Cs5Te3(121) slab in I4/m by r²SCAN → surface energy 0.16 J/m²
Mn3O5(OH) in Cm by r²SCAN → volume 9.1 Å³ per atom